DFT results

Compound  Space group  System  Method  Remark  Formation energy [eV]
HfMnMgSe₄  No. 74  neutral Hf_Mn defect, 28-atom cell, from the pure elements  GGA-PBEsol  -  -1.8
Al₃P₂As  No. 156  neutral V_As defect, 24-atom cell, from the pure elements  r²SCAN  doubtful  4.4
Al₄Co₂TaTi  No. 25  neutral V_Ta defect, 32-atom cell, from the pure elements  r2SCAN+rVV10  -  1.4
La₆CaTe₈  No. 139  neutral V_Te defect (5-fold site), 30-atom cell, from the pure elements  GGA-PBEsol  -  4.1
Si₅GeSn₄  No. 44  neutral Sn_Si defect (site 5 of 5), 30-atom cell, from the pure elements  PET-OMat-S (machine-learned potential)  -  0.0
HgZn5S3Se3  Pmm2  neutral Se vacancy (site 1 of 3), 24-atom cell, from the pure elements  HSE  doubtful: it includes the strain energy of another functional's geometry  1.9
CuGe₂P₃  No. 9  neutral Ge_P defect (site 2 of 3), 36-atom cell, from the pure elements  HSE  doubtful: it includes the strain energy of another functional's geometry  1.0
Pd₃Sr₂Ge  No. 166  neutral V_Ge defect, 24-atom cell, from the pure elements  SevenNet-0 (machine-learned potential)  -  2.0
TiZr₃As₄  No. 156  neutral V_Ti defect, 32-atom cell, from the pure elements  GGA-PBEsol  doubtful  2.6
Pt₁₄FeMo  No. 123  neutral Mo_Pt defect (site 3 of 5), 32-atom cell, from the pure elements  GGA-PBEsol  -  -1.0
Sn₅Ag₆  No. 12  neutral V_Sn defect (4-fold site), 33-atom cell, Ag-rich  r²SCAN  doubtful  0.5
BiAu₇  No. 225  neutral Au_Bi defect, 32-atom cell, Au-rich  PET-OMAD-S (machine-learned potential)  -  0.0
Sc9ZrAl2  P4/mmm  neutral Al-on-Sc antisite (site 1 of 4), 24-atom cell, from the pure elements  r²SCAN  -  -0.8
GaPt₆Ti  No. 123  neutral Nᵢ defect, 32-atom cell, from the pure elements  PET-MAD-S 1.6 (machine-learned potential)  -  1.9
Ge2Si3  I-4m2  neutral Si vacancy (site 3 of 3), 30-atom cell, Ge-rich  vdW-DF2  doubtful: it includes the strain energy of another functional's geometry  2.3
Rb2HfClBr5  I4mm  neutral Br-on-Cl antisite, 36-atom cell, from the pure elements  optB86b-vdW  doubtful: it includes the strain energy of another functional's geometry  0.4
TlGeF2Br  P-1  neutral Br vacancy, 30-atom cell, from the pure elements  rVV10  doubtful: this method may have relaxed the cell to another structure than the given one  3.1
Hf3Zr3TaN8  R-3m  neutral Zr vacancy, 30-atom cell, from the pure elements  r²SCAN  -  3.0
SnZrS₃Se  No. 31  neutral Zrᵢ defect, 24-atom cell, from the pure elements  rVV10  -  -4.0
Mn₄YSi₂  No. 65  neutral Yᵢ defect, 28-atom cell, from the pure elements  GGA-PBEsol  -  6.6
Zn₂MgO₃  No. 31  neutral V_Mg defect, 48-atom cell, from the pure elements  SevenNet-l3i5 (machine-learned potential)  -  7.5
AlInV₄C₂  No. 187  neutral v_C defect, 32-atom cell, from the pure elements  HSE  doubtful: it includes the strain energy of another functional's geometry  2.8
Ca3LaPt8  P1  neutral Ca vacancy (next to 3 Ca, 1 La and 12 Pt), 36-atom cell, from the pure elements  r²SCAN  -  2.1
In₂Sc₃Y₃N₈  No. 6  neutral V_In defect (site 2 of 2), 32-atom cell, from the pure elements  PET-OMat-S (machine-learned potential)  -  4.6